When hexagonal SrNiO3 in P63/mmc (temperature: 300) is calculated with self-consistent phonons (a learned potential corrected by r2SCAN+U, on DFT's structure as the potential relaxed it when warm), the lowest static frequency in the superlattice at 300 K by SCPH in a potential corrected to r2SCAN+U is -13 cm⁻¹, the static frequency of the softest mode that doubles the cell at 300 K by SCPH in a potential corrected to r2SCAN+U is -13 cm⁻¹, the static frequency of the lowest optical mode at Γ at 300 K by SCPH in a potential corrected to r2SCAN+U is 62 cm⁻¹, the static frequency of the lowest optical mode at Γ, if it's polar, at 300 K by SCPH in a potential corrected to r2SCAN+U is 62 cm⁻¹, the anharmonicity σ, with zero-point motion, at 300 K by SCPH in a potential corrected to r2SCAN+U is 0.24 and the volume at 300 K by SCPH in a potential corrected to r2SCAN+U is 12.10 Å³ per atom.